orthorhombic B₃AlP₃As in Amm2, under 1.5 GPa pressure by DFT (PBEsol) -> frequency of the lowest Γ-point optical mode (negative values denote imaginary frequencies) 45.88 cm⁻¹
rhombohedral ordered Cs₁.₅Li₁.₅As in R3̄m by WC -> frequency of the lowest Γ-point optical mode (negative values denote imaginary frequencies) 40.23 cm⁻¹
cubic Gd₃ScO in Pm3̄m, (001) plane strained biaxially by -1.2% by DFT (PBEsol) (remark: not the ground state) -> frequency of the lowest Γ-point optical mode (negative values denote imaginary frequencies) 98.45 cm⁻¹
orthorhombic PbSnSeS in Pmm2 by DFT (r2SCAN) -> frequency of the lowest Γ-point optical mode (negative values denote imaginary frequencies) -120.4 cm⁻¹
hexagonal ordered Cd₀.₅Zn₀.₅S₀.₅Se₀.₅ in P6₃mc by DFT (PBEsol) -> frequency of the lowest Γ-point optical mode (negative values denote imaginary frequencies) 33.02 cm⁻¹, directionally averaged lattice thermal conductivity κ_L at 300 K 9.773 W/mK, κ_ph(300 K) perpendicular to the c axis 10.48 W/mK, c-axis phonon thermal conductivity κ_ph at T = 300 K 8.359 W/mK, average lattice thermal conductivity of the isotopically pure crystal at 300 K 10.15 W/mK
ZrCuIn in P63mc by hybrid DFT (HSE06) -> frequency of the lowest Γ-point optical mode (negative values denote imaginary frequencies) 104.3 cm⁻¹
trigonal TiMo₂CN₂ in P3m1 by DFT (r2SCAN) -> frequency of the lowest Γ-point optical mode (negative values denote imaginary frequencies) 157.1 cm⁻¹
Na2Sc2S3Te in C2, on the lattice of Na2Al2S3Te by DFT (PBEsol) -> frequency of the lowest Γ-point optical mode (negative values denote imaginary frequencies) 55.32 cm⁻¹, direction-averaged optical dielectric constant 5.403, static refractive index n(0) averaged over directions 2.325
rhombohedral ordered Hg₀.₂₅Zn₀.₇₅Se in R3m by hybrid DFT (HSE06) -> frequency of the lowest Γ-point optical mode (negative values denote imaginary frequencies) 27.88 cm⁻¹
tetragonal CaCu₂Zn₂B in P4/mmm by PET-OMat-S (machine-learned potential) -> frequency of the lowest Γ-point optical mode (negative values denote imaginary frequencies) -59.69 cm⁻¹
tetragonal TiVW in I4mm by DFT (r2SCAN) -> frequency of the lowest Γ-point optical mode (negative values denote imaginary frequencies) 187.3 cm⁻¹
orthorhombic Zn₃Al in Cmmm by optPBE-vdW -> frequency of the lowest Γ-point optical mode (negative values denote imaginary frequencies) 69.36 cm⁻¹
orthorhombic Pd₂LiCd₅ in Cmmm by DFT (r2SCAN) -> frequency of the lowest Γ-point optical mode (negative values denote imaginary frequencies) 27.23 cm⁻¹
cubic LiNbPtHg in F4̄3m by PET-OMat-S (machine-learned potential) -> frequency of the lowest Γ-point optical mode (negative values denote imaginary frequencies) 132.3 cm⁻¹
Ba2Ga3Si in P6/mmm by DFT (r2SCAN) -> frequency of the lowest Γ-point optical mode (negative values denote imaginary frequencies) 63.92 cm⁻¹
rhombohedral Rb₃LuBr₆ in R3̄ by DFT (PBEsol) -> frequency of the lowest Γ-point optical mode (negative values denote imaginary frequencies) 35.71 cm⁻¹, direction-averaged optical dielectric constant 2.799, static refractive index n(0) averaged over directions 1.673, optical birefringence (extraordinary minus ordinary) 0.017
rhombohedral ordered Ga₀.₅Al₀.₅N in R3m, (0001) plane strained biaxially by +2% by DFT (r2SCAN) -> frequency of the lowest Γ-point optical mode (negative values denote imaginary frequencies) 188.5 cm⁻¹, directionally averaged lattice thermal conductivity κ_L at 300 K 120.0 W/mK, κ_ph(300 K) perpendicular to the c axis 132.8 W/mK, c-axis phonon thermal conductivity κ_ph at T = 300 K 94.30 W/mK, average lattice thermal conductivity of the isotopically pure crystal at 300 K 127.5 W/mK
monoclinic ordered As₂Se₁.₅Te₁.₅ in Cm, (100) plane strained biaxially by -1% by rVV10 -> frequency of the lowest Γ-point optical mode (negative values denote imaginary frequencies) 22.25 cm⁻¹
rhombohedral thallium hexafluorophosphate in R3̄m by DFT (LDA) -> frequency of the lowest Γ-point optical mode (negative values denote imaginary frequencies) -58.11 cm⁻¹
rhombohedral SiSbH in R3m by rev-vdW-DF2 -> frequency of the lowest Γ-point optical mode (negative values denote imaginary frequencies) 310.9 cm⁻¹
BaB2GeO6 in R-3, +1.5% uniaxial strain along [0001] by DFT (PBEsol) -> frequency of the lowest Γ-point optical mode (negative values denote imaginary frequencies) 96.71 cm⁻¹, direction-averaged optical dielectric constant 3.343, static refractive index n(0) averaged over directions 1.828, optical birefringence (extraordinary minus ordinary) -0.102
hexagonal Hf₄InC₂As in P6̄m2 by DFT (PBEsol) -> frequency of the lowest Γ-point optical mode (negative values denote imaginary frequencies) 61.43 cm⁻¹, phonon-limited in-plane resistivity ρ_ab at 300 K 16.68 μΩ cm, c-axis resistivity due to electron-phonon scattering at 300 K 51.42 μΩ cm, electron-phonon coupling strength λ 0.332, electron mean free path at 300 K 7.928 nm
tetragonal Ti₃Mo₂Cu in P4/mmm by optPBE-vdW -> frequency of the lowest Γ-point optical mode (negative values denote imaginary frequencies) 66.83 cm⁻¹
trigonal ordered Cd₀.₂₅Zn₀.₇₅Se₀.₇₅Te₀.₂₅ in P3m1, +1.5% uniaxial deformation along [112̄0] by DFT (PBEsol) -> frequency of the lowest Γ-point optical mode (negative values denote imaginary frequencies) 26.73 cm⁻¹
trigonal Sr₂CoZnO₂Se₂ in P3m1, -1% uniaxial deformation along [112̄0] by DFT (PBEsol) (remark: not the ground state) -> frequency of the lowest Γ-point optical mode (negative values denote imaginary frequencies) 57.10 cm⁻¹
tetragonal zirconium germanate in I4₁/a, (100) plane strained biaxially by +1.6% by DFT (LDA) -> frequency of the lowest Γ-point optical mode (negative values denote imaginary frequencies) 167.0 cm⁻¹
orthorhombic NaBiHf₂O₆ in Imm2, +1% uniaxial deformation along [001] by DFT (r2SCAN) -> frequency of the lowest Γ-point optical mode (negative values denote imaginary frequencies) 29.64 cm⁻¹
cubic ZrRh₃B in Pm3̄m by HSE12s -> frequency of the lowest Γ-point optical mode (negative values denote imaginary frequencies) 128.7 cm⁻¹
InGaAl2Sb4 in P-4m2 by PET-OMAD-S+D3(BJ) (machine-learned potential) -> frequency of the lowest Γ-point optical mode (negative values denote imaginary frequencies) 39.44 cm⁻¹, directionally averaged lattice thermal conductivity κ_L at 300 K 11.36 W/mK, κ_ph(300 K) perpendicular to the c axis 12.66 W/mK, c-axis phonon thermal conductivity κ_ph at T = 300 K 8.754 W/mK, average lattice thermal conductivity of the isotopically pure crystal at 300 K 11.46 W/mK
tetragonal ordered In₀.₅Ga₀.₂₅Al₀.₂₅P in P4̄m2 by PET-OMat-S+D3(BJ) (machine-learned potential) -> frequency of the lowest Γ-point optical mode (negative values denote imaginary frequencies) 58.88 cm⁻¹, directionally averaged lattice thermal conductivity κ_L at 300 K 35.14 W/mK, κ_ph(300 K) perpendicular to the c axis 38.86 W/mK, c-axis phonon thermal conductivity κ_ph at T = 300 K 27.70 W/mK, average lattice thermal conductivity of the isotopically pure crystal at 300 K 35.51 W/mK
Hg4SSe2Te in I-42m by DFT (r2SCAN) -> frequency of the lowest Γ-point optical mode (negative values denote imaginary frequencies) 14.83 cm⁻¹
Cd2HgS2Te in Imm2 by DFT (r2SCAN) -> frequency of the lowest Γ-point optical mode (negative values denote imaginary frequencies) 18.33 cm⁻¹, directionally averaged lattice thermal conductivity κ_L at 300 K 1.011 W/mK, average lattice thermal conductivity of the isotopically pure crystal at 300 K 1.019 W/mK